Formula  Space group  System  Method  Calculated gap between filled and empty levels [eV]
α2-Ti3Al  -  neutral N at an interstitial site (N_i), cell size N_atoms = 24  LDA  0.000
Sn3Si5C2Ge6  P1  neutral missing C atom (VC) (next to 4 Si), cell size N_atoms = 32  PBEsol  0.000
MgScZrIr  F-43m  In incorporated on the Mg sublattice (InMg), substitution level 1/8  HSE06  0.000
AgCd2InS4  Cm  Bi incorporated on the S sublattice (BiS) (next to 1 Ag, 1 Cd and 2 In), substitution level 1/16  PBEsol  0.000